With HSE06 + spin-orbit coupling, we obtain for n-type conduction in barium orthothiophosphate (Ba₃P₂S₈) in P3̄m1, trigonal a Seebeck coefficient S at T = 600 K and doping concentration 1e+18 cm⁻³ of -517 μV/K, a Seebeck coefficient S at T = 600 K and doping concentration 1e+19 cm⁻³ of -323 μV/K, a Seebeck coefficient S at T = 600 K and doping concentration 1e+20 cm⁻³ of -152 μV/K and a Seebeck coefficient S at T = 600 K and doping concentration 1e+21 cm⁻³ of -42 μV/K.
With HSE06 + spin-orbit coupling, we obtain for n-type conduction in yttrium metaphosphate (YP₃O₉) in Cc, monoclinic a Seebeck coefficient S at T = 600 K and doping concentration 1e+18 cm⁻³ of -507 μV/K, a Seebeck coefficient S at T = 600 K and doping concentration 1e+19 cm⁻³ of -311 μV/K and a Seebeck coefficient S at T = 600 K and doping concentration 1e+20 cm⁻³ of -134 μV/K.
Calculations on n-type conduction in MgSrB₂O₅ in P2₁/c, monoclinic with HSE06 + spin-orbit coupling yield a Seebeck coefficient S at T = 600 K and doping concentration 1e+18 cm⁻³ of -493 μV/K, a Seebeck coefficient S at T = 600 K and doping concentration 1e+19 cm⁻³ of -298 μV/K and a Seebeck coefficient S at T = 600 K and doping concentration 1e+20 cm⁻³ of -124 μV/K.
Calculations on electrons in zircon-type ScAsO4 in I41/amd with r2SCAN + spin-orbit coupling yield a Seebeck coefficient S at T = 600 K and doping concentration 1e+18 cm⁻³ of -533 μV/K, a Seebeck coefficient S at T = 600 K and doping concentration 1e+19 cm⁻³ of -338 μV/K, a Seebeck coefficient S at T = 600 K and doping concentration 1e+20 cm⁻³ of -171 μV/K and a Seebeck coefficient S at T = 600 K and doping concentration 1e+21 cm⁻³ of -80 μV/K.
With r2SCAN + spin-orbit coupling, we obtain for n-type conduction in fergusonite samarium niobate a Seebeck coefficient S at T = 600 K and doping concentration 1e+18 cm⁻³ of -749 μV/K, a Seebeck coefficient S at T = 600 K and doping concentration 1e+19 cm⁻³ of -551 μV/K, a Seebeck coefficient S at T = 600 K and doping concentration 1e+20 cm⁻³ of -354 μV/K and a Seebeck coefficient S at T = 600 K and doping concentration 1e+21 cm⁻³ of -169 μV/K.
With r2SCAN + spin-orbit coupling, we obtain for p-type conduction in delta′-strontium metasilicate (remark: The holes are so heavy that they may hop rather than move in bands, which the calculation assumes) a Seebeck coefficient S at T = 600 K and doping concentration 1e+18 cm⁻³ of 778 μV/K, a Seebeck coefficient S at T = 600 K and doping concentration 1e+19 cm⁻³ of 580 μV/K, a Seebeck coefficient S at T = 600 K and doping concentration 1e+20 cm⁻³ of 380 μV/K and a Seebeck coefficient S at T = 600 K and doping concentration 1e+21 cm⁻³ of 175 μV/K.
Calculations on n-type conduction in tungsten trioxide (WO₃) in Im3̄, cubic with HSE06 + spin-orbit coupling yield a Seebeck coefficient S at T = 600 K and doping concentration 1e+18 cm⁻³ of -564 μV/K, a Seebeck coefficient S at T = 600 K and doping concentration 1e+19 cm⁻³ of -370 μV/K, a Seebeck coefficient S at T = 600 K and doping concentration 1e+20 cm⁻³ of -206 μV/K and a Seebeck coefficient S at T = 600 K and doping concentration 1e+21 cm⁻³ of -81 μV/K.
Calculations on p-type conduction in SnCdAg₂Se₂S₂ in Fmm2, orthorhombic with r2SCAN + spin-orbit coupling (remark: The undoped crystal's own electrons and holes change the coefficient by 10 μV/K or more up to 10¹⁹ per cm³ at 600 K and up to 10²⁰ at 900 K, and the second set's often at heavier doping and lower temperature too. Those values, of which some even have their sign reversed, hang on the gap, and on giving electrons and holes the same relaxation time. r2SCAN usually makes a gap too narrow. HSE06 gives these bands a gap of 0.91 eV) yield a Seebeck coefficient S at T = 600 K and doping concentration 1e+18 cm⁻³ of 25 μV/K, a Seebeck coefficient S at T = 600 K and doping concentration 1e+19 cm⁻³ of 418 μV/K, a Seebeck coefficient S at T = 600 K and doping concentration 1e+20 cm⁻³ of 260 μV/K and a Seebeck coefficient S at T = 600 K and doping concentration 1e+21 cm⁻³ of 125 μV/K.
With r2SCAN + spin-orbit coupling, we obtain for p-type conduction in Ag₂KPS₄ in I4̄2m, tetragonal a Seebeck coefficient S at T = 600 K and doping concentration 1e+18 cm⁻³ of 545 μV/K, a Seebeck coefficient S at T = 600 K and doping concentration 1e+19 cm⁻³ of 350 μV/K, a Seebeck coefficient S at T = 600 K and doping concentration 1e+20 cm⁻³ of 187 μV/K and a Seebeck coefficient S at T = 600 K and doping concentration 1e+21 cm⁻³ of 97 μV/K.
Calculations on holes in Ge3Te2Se in C2/m with r2SCAN + spin-orbit coupling (remark: The undoped crystal's own electrons and holes change the coefficient by 10 μV/K or more up to 10¹⁸ per cm³ at 300 K, up to 10¹⁹ at 600 K and up to 10²⁰ at 900 K, and the second set's often at heavier doping and lower temperature too. Those values hang on the gap, and on giving electrons and holes the same relaxation time. r2SCAN usually makes a gap too narrow. HSE06 gives these bands a gap of 0.31 eV) yield a Seebeck coefficient S at T = 600 K and doping concentration 1e+18 cm⁻³ of 91 μV/K, a Seebeck coefficient S at T = 600 K and doping concentration 1e+19 cm⁻³ of 165 μV/K, a Seebeck coefficient S at T = 600 K and doping concentration 1e+20 cm⁻³ of 156 μV/K and a Seebeck coefficient S at T = 600 K and doping concentration 1e+21 cm⁻³ of 65 μV/K.
With r2SCAN + spin-orbit coupling, we obtain for p-type conduction in SrCaZnSb₂ (strontium calcium zinc antimonide) in Cmc2₁, orthorhombic (remark: The undoped crystal's own electrons and holes change the coefficient by 10 μV/K or more up to 10¹⁹ per cm³ at 600 K and up to 10¹⁹ at 900 K, and the second set's often at heavier doping and lower temperature too. Those values, of which some even have their sign reversed, hang on the gap, and on giving electrons and holes the same relaxation time. r2SCAN usually makes a gap too narrow. HSE06 gives these bands a gap of 0.42 eV) a Seebeck coefficient S at T = 600 K and doping concentration 1e+18 cm⁻³ of 91 μV/K, a Seebeck coefficient S at T = 600 K and doping concentration 1e+19 cm⁻³ of 255 μV/K and a Seebeck coefficient S at T = 600 K and doping concentration 1e+20 cm⁻³ of 122 μV/K.
With r2SCAN + spin-orbit coupling, we obtain for p-type conduction in Ba₃Ga₂HfO₈ (barium gallium hafnium oxide) in P3̄m1, trigonal (remark: The holes are so heavy that they may hop rather than move in bands, which the calculation assumes) a Seebeck coefficient S at T = 600 K and doping concentration 1e+18 cm⁻³ of 792 μV/K, a Seebeck coefficient S at T = 600 K and doping concentration 1e+19 cm⁻³ of 593 μV/K, a Seebeck coefficient S at T = 600 K and doping concentration 1e+20 cm⁻³ of 395 μV/K and a Seebeck coefficient S at T = 600 K and doping concentration 1e+21 cm⁻³ of 198 μV/K.
Calculations on n-type conduction in NaHoSe₂ (sodium holmium selenide) in R3̄m, rhombohedral with r2SCAN + spin-orbit coupling yield a Seebeck coefficient S at T = 600 K and doping concentration 1e+18 cm⁻³ of -619 μV/K, a Seebeck coefficient S at T = 600 K and doping concentration 1e+19 cm⁻³ of -421 μV/K, a Seebeck coefficient S at T = 600 K and doping concentration 1e+20 cm⁻³ of -229 μV/K and a Seebeck coefficient S at T = 600 K and doping concentration 1e+21 cm⁻³ of -81 μV/K.
Calculations on electrons in ZnAl2TeSe3 in P1 with HSE06 + spin-orbit coupling yield a Seebeck coefficient S at T = 600 K and doping concentration 1e+18 cm⁻³ of -429 μV/K, a Seebeck coefficient S at T = 600 K and doping concentration 1e+19 cm⁻³ of -243 μV/K and a Seebeck coefficient S at T = 600 K and doping concentration 1e+20 cm⁻³ of -120 μV/K.
Calculations on p-type conduction in rock-salt holmium phosphide with r2SCAN + spin-orbit coupling (remark: The undoped crystal's own electrons and holes change the coefficient by 10 μV/K or more up to 10²⁰ per cm³ at 300 K, up to 10²¹ at 600 K and up to 10²¹ at 900 K, and the second set's often at heavier doping and lower temperature too. Those values, of which some even have their sign reversed, hang on the overlap, and on giving electrons and holes the same relaxation time. r2SCAN can close a real gap. In the DFT code and without spin-orbit coupling, HSE06 gives these bands no gap) yield a Seebeck coefficient S at T = 600 K and doping concentration 1e+18 cm⁻³ of -9 μV/K, a Seebeck coefficient S at T = 600 K and doping concentration 1e+19 cm⁻³ of -9 μV/K, a Seebeck coefficient S at T = 600 K and doping concentration 1e+20 cm⁻³ of -6 μV/K and a Seebeck coefficient S at T = 600 K and doping concentration 1e+21 cm⁻³ of 19 μV/K.
Calculations on p-type conduction in KCuZrS₃ (potassium copper zirconium sulfide) in Cmcm, orthorhombic with r2SCAN + spin-orbit coupling (remark: The undoped crystal's own electrons and holes change the coefficient by 10 μV/K or more up to 10¹⁹ per cm³ at 900 K, and the second set's often at heavier doping and lower temperature too. Those values hang on the gap, and on giving electrons and holes the same relaxation time. r2SCAN usually makes a gap too narrow. HSE06 gives these bands a gap of 1.49 eV) yield a Seebeck coefficient S at T = 600 K and doping concentration 1e+18 cm⁻³ of 596 μV/K, a Seebeck coefficient S at T = 600 K and doping concentration 1e+19 cm⁻³ of 402 μV/K, a Seebeck coefficient S at T = 600 K and doping concentration 1e+20 cm⁻³ of 207 μV/K and a Seebeck coefficient S at T = 600 K and doping concentration 1e+21 cm⁻³ of 55 μV/K.